ZrPtSi (Pnma, orthorhombic), (010)-oriented surface, 7.8 Å thick
functional: AM05
vacuum work function: 4.1 eV

delta-TiH₂ (Fm3̄m, cubic), (111)-oriented surface, 17.9 Å thick
functional: MACE-MPA-0 (machine-learned potential)
surface energy: 1.4 J m⁻²

NbVN₂ (P3m1, trigonal)
functional: PBEsol
mean density of states in a window of roughly ±0.4 eV centred on E_F: 0.581 states/eV per atom

AuGaAl (I-4m2), under +4.5% of biaxial strain in the (001) plane
functional: LDA
mean density of states in a window of roughly ±0.4 eV centred on E_F: 0.298 states/eV per atom

stishovite (SiO₂) (P4₂/mnm, tetragonal), (110)-oriented surface, 9.0 Å thick
functional: PBE
ionization potential: 7.7 eV
experiment: SiO2 (amorphous): ionisation energy = 9.4 eV

Sn₃SeTe₂ (P3̄m1, trigonal), (101̄0)-oriented surface, 7.6 Å thick
functional: HSE06
calculated electronic band gap: 0.8 eV

AlIn₂Ga₃Sb₆ (P31m, trigonal)
functional: PBE+D4
mean atomic volume: 31 Å^3/atom

TaNbN₂ (P6̄, hexagonal), H_N center, 1 of 18 replaced
functional: PBEsol
mean density of states in a window of roughly ±0.4 eV centred on E_F: 0.195 states/eV per atom